TiSnPb<sub>2</sub>O<sub>6</sub> (#225), (001) biaxial strain, ε = -0.75% by r²SCAN0 => computed minimum direct band gap 5.282 eV
SnHfO<sub>4</sub> (#59) by GW (G0W0 from PBE) => computed minimum direct band gap 3.246 eV
Al<sub>2</sub>GaN<sub>2</sub>P (#4), lattice fixed to that of GaAl<sub>2</sub>N<sub>2</sub>As by HSE06@PBE => computed minimum direct band gap 3.295 eV
cubic perovskite TiPbO<sub>3</sub>, relaxed from Pmmm by HSE => computed minimum direct band gap 2.665 eV